Simulation summary

TaCoNi2, thin film exposing the (100) face, ~7 Å thick, outermost Co replaced by Mn / HSE06 / net magnetization: 0.72 μB/atom
TiMoSi (space group P31m), Nb at the Ti position (NbTi), 1 out of 9 / TM (remark: doubtful: it includes the strain energy of another functional's geometry) / substitution energy E_sub: 0.06 eV